{"compound": "Cr₂NaK₃O₈", "space_group": "#164", "system": "at 1.5 gigapascals", "method": "DFT (PBE)", "change in volume [%]": -4.551}
{"compound": "VNa₃Rb₂O₄", "space_group": "#72", "method": "DFT (r2SCAN)", "largest spin moment on one atom [μB]": 1.750}
{"compound": "MgCa₃", "space_group": "#225", "method": "DFT (PBE)", "remark": "without LO-TO splitting", "highest zone-center phonon [cm⁻¹]": 179}
{"compound": "TiSnO4", "space_group": "C2", "method": "DFT (PBEsol)", "remark": "doubtful", "mean distance from the Ti site to its 4 nearest neighbours [Å]": 1.804}
{"compound": "GaIn₃Te₂Se₂", "system": "sheet, uniaxial strain of +2% in the sheet plane, transverse to the shortest primitive vector", "method": "DFT (PBEsol)", "lattice constant a [Å]": 4.051, "lattice constant b [Å]": 7.172, "mean distance to the nearest neighbour [Å]": 2.640, "height between the outermost atoms [Å]": 5.582, "shortest distance from Te to its first shell of neighbours [Å]": 2.685, "longest distance from Te to its first shell of neighbours [Å]": 2.832}
{"compound": "coesite (silica)", "space_group": "#15", "system": "ε_biax = +2.25% in the (001) plane, all other strains zero", "method": "non-SCC DFTB (tight binding)", "energy relative to the unstrained cell [meV/atom]": 9.414, "mean in-plane stress, positive in tension [GPa]": 6.198}
{"compound": "AlWMo", "space_group": "#107", "method": "DFT (PBE)", "density of states within about 0.2 eV of the Fermi level [states/eV per atom]": 0.763, "mean Fermi velocity [10⁵ m/s]": 3.548}
{"compound": "MoNb₃S₈", "space_group": "#160", "method": "DFT (LDA)", "remark": "doubtful", "density of states within about 0.4 eV of the Fermi level [states/eV per atom]": 0.569}
{"compound": "Zr₂BiKO₆", "space_group": "#123", "method": "DFT (PBE)", "volume [Å³ per atom]": 14.4}
{"compound": "Mg₂HgSeTe₂", "space_group": "#156", "method": "DFT (PBEsol)", "formation energy [eV per atom]": -0.69}
{"compound": "NiCo₃Fe₄", "space_group": "#65", "system": "[010] axis strained uniaxially by +1.5%", "method": "MEAM (force field)", "energy relative to the unstrained cell [meV/atom]": 0.428, "uniaxial stress, positive in tension [GPa]": 0.767}
{"compound": "AgVP2", "space_group": "R-3m", "method": "vdW-DF-C09", "calculated band gap [eV]": 0.00}
{"compound": "In₄CN₃", "space_group": "#221", "system": "lattice parameters set to Zr₄CN₃ values", "method": "PET-MAD-S 1.6 (machine-learned potential)", "longitudinal speed of sound in a polycrystal [km/s]": 6.311, "transverse speed of sound in a polycrystal [km/s]": 3.465, "elastic Debye temperature [K]": 497.3}
{"compound": "Sn₂Cu₃Ag₃", "space_group": "#25", "system": "+2% (001) biaxial strain", "method": "DFT (PBEsol)", "density of states within about 0.2 eV of the Fermi level [states/eV per atom]": 0.262, "mean in-plane stress, positive in tension [GPa]": 2.124}
{"compound": "ordered Ga₀.₅Al₀.₅P", "space_group": "#156", "method": "DFT (PBEsol)", "volume [Å³ per atom]": 20.3}
{"compound": "1T-tin diselenide", "space_group": "#164", "system": "+4.5% shear deformation between [112̄0] and [11̄00]", "method": "PBE+D3(BJ)", "energy relative to the unstrained cell [meV/atom]": 6.082, "shear stress [GPa]": 1.701}